Computed values

| Compound | Space group | System | Theory | Remark | Result |
|---|---|---|---|---|---|
| ZrNi$_6$Si$_4$ | #187 | Al on the Si site (AlSi) (6-fold site), substituted fraction x = 1/12 | HISS | - | mean density of states in a window of roughly ±0.4 eV centred on E$_F$ 0.340 states/eV per atom |
| CaPb$_2$SnTe$_2$S$_2$ | #10 | - | DFT-PBEsol | doubtful: the cell and its end members may not have kept one structure | enthalpy of mixing ΔH$_{mix}$ from the P2/m end members CaPb$_2$SnTe$_4$ and CaPb$_2$SnS$_4$ 82.27 meV atom⁻¹ |
| Ca$_4$YSe$_5$(100) surface | #139 | 8.2 Å thick film | DFT-r2SCAN | - | surface formation energy 0.92 J m-2 |
| Hf$_3$Zr$_3$TiN$_7$ | #107 | P on the N site (PN) (site 5 of 7), 7.14% P substitution | DFT (LDA) | - | mean density of states in a window of roughly ±0.4 eV centred on E$_F$ 0.360 states/eV per atom |